{"formula": "ZnTe", "sg": "F-43m", "case": "Cl on Te's site, net spin 1 μB at charge 0 and 0 μB at charge -1", "xc": "DD-r2SCAN", "remark": "one charge is never the lowest (negative U); such values missed their lab check", "structural relaxation energy of the q = 0 state from the atomic positions of the q = -1 state [eV]": 0.59}
{"formula": "hydroxylated α-Al2O3(0001) surface (15.3 bridging OH nm⁻²)", "case": "reaction O-H* + Sb(NMe2)3 → O-Sb(NMe2)2* + HNMe2 (first ligand exchange), 1.37 nm² cell", "xc": "rev-vdW-DF2//r2SCAN+rVV10", "remark": "r2SCAN+rVV10 missed its lab check on barriers", "activation energy from the adsorbed state [eV]": 0.63, "transition-state energy relative to the separated reactants [eV]": -0.11, "reverse reaction barrier relative to the adsorbed product state [eV]": 0.39}
{"formula": "H_i in a-In-W-O (In:W = 5:1)", "case": "165-atom sample no. 3, Fermi level at the conduction band minimum, against ½H2", "xc": "HSE06 (relaxed in HSE06)", "remark": "a learned potential made the glass; not checked against measurements", "lowest defect formation energy over all sites, charge state +1 [eV]": -0.70, "formation energy E_f at the most favorable site for charge -1, with the -1 state restricted to the hydride [eV]": 0.37, "minimum formation energy across sites in the -1 charge state (O–H configuration with two electrons trapped nearby) [eV]": -0.62}
{"formula": "Si–Si bond scission by HF2⁻ in water for the silicon model cluster SiF3–Si(OH)3", "case": "3 further explicit waters, etchant at 1 mol/L, associative path", "xc": "PBE0-D3(BJ)/SMD//B3LYP-D4", "remark": "this method missed its lab check", "free energy of activation ΔG_act (25 °C, max. rise from reactants or any prior minimum) [kJ/mol]": 72.4, "per-bond log10 TST rate (rate in s⁻¹) for 1 M etchant at T = 25 °C": 0.1}
{"formula": "added Mg atom in a-Ti35Al15N50", "case": "relaxed from the largest voids, mean over sites", "xc": "RPBE on r2SCAN geometries", "remark": "the same calculation in r2SCAN missed its lab check; a learned potential made the glass; single hops understate the barrier to diffusion", "lowest single-hop migration barrier [eV]": 1.43}
{"formula": "Si–Ge oxidation by HO2⁻(aq) in SiGe modeled as the SiH2F-GeH3 cluster", "case": "3 further explicit waters, etchant at 1 mol/L, an alternative to the lowest path found, multistep oxidation", "xc": "ωB97M-V/C-PCM//B3LYP-D4", "remark": "this method missed its lab check; rough, as a constrained structure stands in for a saddle; ωB97M-V's barriers for Ge and SiGe are far above those from measured etch rates", "free energy of activation ΔG_act (25 °C, max. rise from reactants or any prior minimum) [kJ/mol]": 56.7}
{"formula": "amorphous mixed oxide of indium, gallium and zinc in the atomic proportions 4:1:1", "case": "O atom (bonded to 4 In; 2.72 Å from the defect) at an O vacancy holding one H (charge -1; as H on metal; the missing O was bonded to 3 In; nearest metals In at 1.4 Å, In at 2.2 Å, In at 2.6 Å, In at 3.6 Å and Ga at 3.8 Å)", "xc": "HSE06 on r2SCAN geometries", "remark": "such values missed their lab check; a learned potential made the glass; metals trap two of the electrons, and in HSE06 such forms are almost never as stable as charge +1; includes a lasting rearrangement of the glass", "¹⁷O quadrupolar coupling constant C_Q [MHz]": -2.53}
{"formula": "reaction Ru(PhEt)(chd)* + O* → Ru(cyclo[C(CHCH3)CHCHCHCHCH])(chd)* + OH* on Ru(10-11)", "case": "PhEt: ethylbenzene, chd: 1,3-cyclohexadiene", "xc": "harmonic transition-state theory on RPBE//rev-vdW-DF2", "remark": "an adsorbed state has a lower form, perhaps behind a barrier", "log10 of the forward rate constant in s⁻¹ at 200 °C, per site at unit coverages": -3.9, "log10 of the forward rate constant in s⁻¹ at 300 °C, per site at unit coverages": -0.9, "log10 of the forward rate constant in s⁻¹ at 400 °C, per site at unit coverages": 1.2}
{"formula": "cubic dysprosium oxide", "case": "platinum replacing dysprosium, on the 24d site with 6 O neighbours at a mean 2.28 Å", "xc": "r2SCAN with HSE06 band edges", "remark": "the carriers may be the host's own; a charge may not be stable", "most positive stable charge [e]": 3}
{"formula": "excess sulfur atom in a-Ti35Si22N43", "case": "mean over cells, most stable site half filled in equilibrium with ideal triplet S2 gas", "xc": "PBEsol on rescaled r2SCAN geometries", "remark": "not checked against measurements; a site's energy may be too low, if the glass itself settled; a most stable site has a host atom moved to another place, and a lower one may have been missed; the glass itself settled at a site, which makes this unsure; a learned potential made the glass", "log10 of the gas pressure in bar at 25 °C": -71.2, "log10 of the gas pressure in bar at 100 °C": -54.9, "log10 of the gas pressure in bar at 400 °C": -26.2}
{"formula": "SiH2I adsorbate on Si-terminated NiSi2(111) bearing 7.8 Cl atoms nm⁻²", "case": "1.15 nm² cell", "xc": "RPBE//rev-vdW-DF2", "remark": "the same calculation in rev-vdW-DF2 missed its lab check on clean surfaces; the surface itself rearranges", "formation energy w.r.t. SiH4(g) + HI(g) + H2(g) [eV]": 1.19, "E_ads − E_ads(clean surface), positive if weaker [eV]": 2.12}
{"formula": "amorphous mixed oxide of indium, gallium and zinc in the atomic proportions 1:4:1", "case": "Ga atom (bonded to 4 O; 3.37 Å from the defect) at an O vacancy (charge +2; the missing O was bonded to 3 Ga; nearest metals Ga at 2.4 Å, Ga at 2.8 Å, Ga at 2.9 Å, Ga at 3.2 Å and Ga at 3.3 Å)", "xc": "LAK on r2SCAN geometries", "remark": "such values missed their lab check; a learned potential made the glass; includes a lasting rearrangement of the glass", "quadrupole interaction constant C_Q of the ⁷¹Ga nucleus [MHz]": 21.8}
{"formula": "unsupported 5-cation-layer Hf0.5Zr0.5O2 (101) slab cleaved from the tetragonal P42/nmc phase", "case": "indexed on a 3.6 × 3.6 × 5.2 Å cell, Hf and Zr in alternate planes, with 3 NH3 taken up on each face per 45 Å² cell", "xc": "r2SCAN on r2SCAN+rVV10 geometries", "remark": "not checked against measurements; it may have no barrier to the lower form; sensitive to the arrangement of H; only metastable", "absolute value of the vacuum-level discontinuity across the film [eV]": 0.08}
{"formula": "wurtzite GaN", "sg": "P63mc", "case": "P on N's site next to interstitial N, charge 0, Cs symmetry, local vibrational mode: the 2nd highest of 4", "xc": "PBEsol at r2SCAN's lattice", "harmonic wavenumber [cm⁻¹]": 774}
{"formula": "Si vacancy with added H near the interface of nitrided SiO2 on 4H-SiC(11-20)", "case": "2.2 Å into the 4H-SiC from interface 1", "xc": "r²SCAN", "remark": "one site in one model; the same calculation in HSE06 missed its lab check", "defect level (-1/-2) above E_V of 4H-SiC [eV]": 1.90, "defect level (-2/-3) above E_V of 4H-SiC [eV]": 2.47}
{"formula": "Hf atom occupying the B lattice site of a freestanding h-BN single layer", "xc": "r2SCAN+rVV10", "favoured charge state q for E_F in the middle of the gap [e]": 0.00}
{"formula": "Al-N hydrolysis step in acidic wet etching of AlN (modeled by the AlCl2(H2O)-NH2 cluster) with aqueous H3O⁺", "case": "3 further explicit waters, etchant at 1 mol/L, hydrolysis", "xc": "ωB97M-V/SMD//B3LYP-D4", "remark": "this method missed its lab check; the change with temperature is unreliable; the metal has fewer neighbors than in many solids, so may react far more easily than its film; the metal may hold too few waters; ωB97M-V's barriers on metals are below measured ones", "free energy of activation ΔG_act (80 °C, max. rise from reactants or any prior minimum) [kJ/mol]": 59.3, "per-bond log10 TST rate (rate in s⁻¹) for 1 M etchant at T = 80 °C": 4.1, "free energy of activation ΔG_act (160 °C, max. rise from reactants or any prior minimum) [kJ/mol]": 62.5, "per-bond log10 TST rate (rate in s⁻¹) for 1 M etchant at T = 160 °C": 5.4}
{"formula": "clean monoclinic HfO2(001) slab", "case": "surface Hf atom (bonded to 4 O, and to 3 F of the adsorbate; 0.8 Å below the adsorbate-free surface's top heavy atom) beside reacted MoF6 (split into F4Mo (on Hf and O) and 2 × F (on Hf)), coverage 0.95 per nm²", "xc": "r2SCAN+rVV10", "remark": "the surface is metastable, as it has a lower form; other products may be lower", "min. Hf-O bond distance [Å]": 1.93, "longest Hf–O bond length [Å]": 2.21, "distance from Hf to the nearest F atom of the adsorbate [Å]": 2.06, "max. Hf-F bond length (substrate-adsorbate) [Å]": 2.39}
{"formula": "antipolar Pbca phase of Hf0.25Zr0.75O2 with Sc substituted on 12.5% of the cation sites and 3.12% of the O sites vacant for charge compensation", "case": "stress-free, one quasi-random Zr21Hf7Sc4O62 cell", "xc": "DFT-LDA", "remark": "not checked against measurements", "energy relative to the polar orthorhombic Pca2_1 phase [meV per formula unit]": -3.5}
{"formula": "the gas-phase ligand exchange RuCl4 + SiH2Cl2 → RuHCl3 + SiHCl3", "xc": "transition-state theory with Eckart tunneling on ωB97M-V//ωB97X-D3(BJ)", "remark": "not checked against measurements; a ground state's spin is unsure", "base-10 logarithm of the high-pressure-limit probability of reaction per collision at 100 °C": -14.3, "base-10 logarithm of the high-pressure-limit probability of reaction per collision at 200 °C": -12.5, "base-10 logarithm of the high-pressure-limit probability of reaction per collision at 300 °C": -11.3, "base-10 logarithm of the high-pressure-limit probability of reaction per collision at 400 °C": -10.5}
{"formula": "borophosphosilicate glass with three B and two P to 14 Si (modelled as Si28B6P4O75)", "case": "reaction B-O + CH3OH → B-OCH3 + H-O of one molecule with one B-O bond, at one 1.35 Å bond picked as typical, with the attacked B bonded to 3 O, and the leaving O to 1 B and 1 Si at an angle of 149° to the bond", "xc": "rev-vdW-DF2 on r2SCAN+rVV10 geometries", "remark": "not checked against measurements; the glass is a bond-switching model; the energy may include a settling of the glass", "pre-reaction complex (PRC) formation energy from the free gas molecule and the empty glass host [eV]": 0.12}
{"formula": "the reaction Ni(EtCp)2* → Ni(EtCp)* + (EtCp)* on Al-terminated NiAl(100)", "xc": "optB88-vdW//rev-vdW-DF2", "remark": "this method puts whole depositions too far uphill", "reaction energy E_rxn, non-interacting separate adsorbates [eV]": -3.60}
{"formula": "amorphous oxide of Ga and Zn in the atomic ratio 5:1", "case": "H atom (neighbours Ga at 1.55 Å (which has 3 O); nearest O at 2.48 and 2.59 Å) at an O vacancy holding one H (charge +1; as H on metal; the missing O was bonded to 3 Ga; nearest metals Ga at 1.6 Å, Ga at 2.0 Å, Ga at 3.0 Å, Ga at 3.1 Å and Zn at 3.3 Å)", "xc": "r²SCAN", "remark": "such values missed their lab check, which had only other elements; a learned potential made the glass; includes a lasting rearrangement of the glass", "²H QCC (C_Q) [MHz]": 0.075, "asymmetry η_Q of the quadrupole coupling tensor": 0.17}
{"formula": "monoclinic ZrO2", "sg": "P21/c", "case": "Ga on Zr's site, net spin 2 μB at charge +1 and 1 μB at charge 0, in a metastable form at charge 0", "xc": "HSE", "remark": "the same atoms are lower as another defect; the host itself traps this carrier about as well", "charge-state transition level (+1/0) referenced to the VBM [eV]": 0.64, "charge-state transition level (+1/0) under the CBM [eV]": 4.65}
{"formula": "zinc-blende InSb", "sg": "F-43m", "case": "interstitial Mn, in the growth that favours it most, with chemical potentials relative to the elements of -0.21 eV for Mn", "xc": "r2SCAN+rVV10 with HSE06 band edges", "remark": "an unsure finite-size correction; a lower state may be missing; not checked against measurements", "formation energy (charge +2, Fermi level at VBM) [eV]": 0.41, "formation energy for E_F in the middle of the band gap [eV]": 0.77}
{"formula": "Ga7AlAs8", "sg": "F-43m", "case": "Cu on Al's site, an ordered alloy", "xc": "r2SCAN with HSE06 band edges", "remark": "a further charge may be stable; this method missed its lab check", "most positive stable charge [e]": 0.00, "lowest stable charge state [e]": -2}
{"formula": "reactant complex of the gas-phase protolysis Ti(N(CH3)2)2Cl2 + CH3OH → Ti(N(CH3)2)2(CH3O)Cl + HCl", "case": "singlet", "xc": "PBE0-D3(BJ)//ωB97X-D3(BJ)", "remark": "not checked against measurements", "ΔH(298 K) relative to separated reactants [kJ/mol]": -35.5}
{"formula": "Zr adatom on the C49 ZrSi2(130) slab terminated by a layer of Si atoms", "case": "ideal cut, lowest-energy termination", "xc": "r2SCAN + transition-state theory with r2SCAN vibrations", "remark": "this method missed its lab check on pure metals' adatoms; its lowest form is Si vacancy plus Si adatom plus Zr adatom; a lower path may exist; may depend on the cell's size; uses lower magnetic states in which it wasn't relaxed; this ideal face wouldn't be stable in equilibrium", "log10 of the defect diffusivity along [001] in cm²/s at 300 °C": -10.9, "log10 of the surface-layer thickness–diffusivity product for mass transport (δD, cm^3 s^-1), 100 °C, along [001], at exact stoichiometry": -46.1, "log10 of the surface-layer thickness–diffusivity product for mass transport (δD, cm^3 s^-1), 300 °C, along [001], at exact stoichiometry": -33.2, "log10 of the surface-layer thickness–diffusivity product for mass transport (δD, cm^3 s^-1), 400 °C, along [001], at exact stoichiometry": -29.7}
{"formula": "amorphous oxide of In and Ga in the atomic ratio 1:2", "case": "O atom (bonded to 1 In and 2 Ga; to 2 In and 1 Ga without the defect; 3.91 Å from the defect) at interstitial H (charge -1; as a hydroxyl; nearest metals Ga at 2.3 Å, In at 2.5 Å, In at 2.5 Å, In at 2.8 Å and Ga at 3.1 Å)", "xc": "HSE06 on r2SCAN geometries", "remark": "such values missed their lab check; a learned potential made the glass; metals trap two of the electrons, and in HSE06 such forms are almost never as stable as charge +1; includes a lasting rearrangement of the glass", "¹⁷O quadrupolar coupling constant C_Q [MHz]": 4.21}
{"formula": "six-coordinated surface site of GaF3(01-12)", "case": "reaction Ga(C2H5)2* + F* → Ga vacancy + GaF(C2H5)2(g) at a top Ga atom (originally bonded to 6 F), 2.01 nm² cell", "xc": "HSE06-D3(BJ)//r2SCAN+rVV10", "remark": "not checked against measurements; a state may be metastable", "E_des(etch product) [eV]": 2.65}
{"formula": "amorphous mixed oxide of indium, gallium and zinc in the atomic proportions 3:1:1", "case": "O atom (bonded to 2 In and 1 Ga; 3.75 Å from the defect) at interstitial H (charge -1; as a hydroxyl; nearest metals Ga at 2.5 Å, In at 2.6 Å, In at 2.7 Å, Zn at 2.8 Å and In at 2.8 Å)", "xc": "HSE06 on r2SCAN geometries", "remark": "such values missed their lab check; a learned potential made the glass; it may ionize in a larger cell; metals trap two of the electrons, and in HSE06 such forms are almost never as stable as charge +1", "¹⁷O quadrupolar coupling constant C_Q [MHz]": 6.32}
{"formula": "C", "sg": "Fd-3m", "case": "Zr on C's site, net spin 0 μB at charge 0 and 1 μB at charge -1", "xc": "HISS", "remark": "such values missed their lab check", "structural relaxation energy of the q = 0 state from the atomic positions of the q = -1 state [eV]": 0.13, "Huang–Rhys factor in charge state 0, starting from the geometry of charge state -1": 4.9, "ħω_eff, charge state q = 0, along the 0/-1 configuration coordinate [meV]": 27, "structural relaxation energy of the q = -1 state from the atomic positions of the q = 0 state [eV]": 0.69, "Huang–Rhys factor in charge state -1, starting from the geometry of charge state 0": 30, "ħω_eff, charge state q = -1, along the 0/-1 configuration coordinate [meV]": 23}